β-Si3N4 [P63/m], P on Si's site next to interstitial H, charge -2, C1 symmetry, local vibrational mode: the highest of 2, mainly a stretch of N-H | HSE06 at r2SCAN's lattice | harmonic wavenumber 3364 cm-1
clean Si(111)-2×2 with adatoms, band of the symmetric Si-H stretch of SiH2 bonded to two Si (one mode per cell) at the reacting site after the step Si2H6(g) → Si2H5* + H* (at an adatom and the nearest rest atom (bare Si and bare Si)), cell area 1.5 nm² | r2SCAN+rVV10 (remark: the product may have lower forms) | harmonic wavenumber 2167 cm-1 | anharmonic wavenumber (Morse estimate) 2088 cm-1 | harmonic wavenumber with D in place of H 1550 cm-1
SiO₂(101) (α-cristobalite, 4.9 single silanols/nm²), band of the bend of CH bonded to two C and Hf (mixed with the C-C stretch of CH bonded to two C and Hf; O-C stretch of CH3 bonded to O; the 2nd highest in wavenumber of 5 such; 6 modes per cell) at the reacting site after the step O-H* + Hf(MeCp)2Me(OMe) → O-Hf(MeCp)2(OMe)* + CH4, cell area 1.6 nm² | rev-vdW-DF2 (remark: such values missed their lab check in r2SCAN+rVV10; the product may have lower forms) | harmonic wavenumber (intensity-weighted mean) 1036 cm-1
hydroxylated m-HfO₂(1̄11) surface (OH coverage: 2.3 nm⁻² terminal, 2.3 nm⁻² bridging), loss peak (mostly the O-H stretch of OH bonded to Hf) in the infrared difference spectrum (after less before, reacting groups only, field normal to the surface, 20 cm-1 line width) of the step O-H* + SiMe3(NMe2) → O-SiMe3* + HNMe2, cell area 1.3 nm² | r2SCAN+rVV10 (remark: such values missed their lab check in r2SCAN+rVV10; the product may have lower forms) | harmonic wavenumber 3809 cm-1